Simulation summary

An As-for-Si substitution (AsSi) (next to 1 Pd and 5 Pt) in Pt3PdGe2Si2 in #6 (25% As) was studied in rev-vdW-DF2, where its average DOS within approximately ±0.4 eV of the Fermi level equals 0.299 states/eV per atom.

TaNbN2 in #150 was studied in PBE (remark: doubtful), where its average DOS within approximately ±0.4 eV of the Fermi level equals 0.128 states/eV per atom.

Within PBE, a Ge-for-Sb substitution (GeSb) in Hf3W3Sb2 in #155 (25% Ge) is found to have an average DOS within approximately ±0.4 eV of the Fermi level of 0.598 states/eV per atom.

Li18Si5Ge3 in P3m1 was studied in PW91, where its average DOS within approximately ±0.4 eV of the Fermi level equals 0.202 states/eV per atom and its excess enthalpy over a mechanical mixture of P63/mmc Li9Ge4 and P63/mmc Li9Si4 equals 2.861 meV atom⁻¹.

A neutral O interstitial defect (O_i) in Ti3MoAl8 in #44 (24-atom cell) was studied in r²SCAN, where its average DOS within approximately ±0.4 eV of the Fermi level equals 0.533 states/eV per atom.

A neutral Ti-site vacancy (VTi) (8-fold site) in Ti3Ta3Ru4Cu2 in #164 (36-atom cell) was studied in r²SCAN, where its average DOS within approximately ±0.4 eV of the Fermi level equals 0.485 states/eV per atom.

Within PBEsol, FeCoPt6Ni4 in #139 is found to have an average DOS within approximately ±0.4 eV of the Fermi level of 1.257 states/eV per atom, a degree of spin polarisation around EF of -34.58 %, a largest local magnetic moment (spin contribution) of 2.952 μ_B and an excess enthalpy over a mechanical mixture of P4/mmm CoPt3Ni2 and P4/mmm FePt3Ni2 of -7.935 meV atom⁻¹.

Within PBEsol, Nb substituting for Ti (14-fold site) in Ti2GeSi3 in P2/c (8.33% Nb) is found to have an average DOS within approximately ±0.4 eV of the Fermi level of 0.336 states/eV per atom.

Within rev-vdW-DF2, a neutral Sb-site vacancy (VSb) in Ge2SbGaTe5 in #156 (36-atom cell) (remark: doubtful) is found to have an average DOS within approximately ±0.4 eV of the Fermi level of 0.420 states/eV per atom.

An As-for-Te substitution (AsTe) (site 1 of 3) in Pt4Se5Te3 in #156 (1 in 9) was studied in PBE+D3(BJ), where its average DOS within approximately ±0.4 eV of the Fermi level equals 0.323 states/eV per atom.

Within PBE, a neutral Os vacancy in TiOsP in P31m (27-atom cell) is found to have an average DOS within approximately ±0.4 eV of the Fermi level of 0.609 states/eV per atom.

Within PBEsol, TaNbC2 in P3m1 is found to have an average DOS within approximately ±0.4 eV of the Fermi level of 0.768 states/eV per atom.